Calculated properties

Compound  Symmetry  System  Method  Remark  Result
Sr2HfZrO6  I4/m  -  WC  -  mh* (harmonic average over directions) 2.412 mₑ
TaSi3C4  Cm  neutral Si vacancy (site 3 of 3), 24-atom cell  r²SCAN  doubtful: a label or description may not fit the structure that was computed  average displacement of first-nearest-neighbor atoms away from the defect site -0.066 angstrom
tetragonal SrCaGaTaO6  No. 82  -  MS2  -  calculated E_gap 4.53 eV
BAl2P2As  Imm2  (100) surface, 3.7 Å film  PBE0@PBE  -  ionization potential 6.57 eV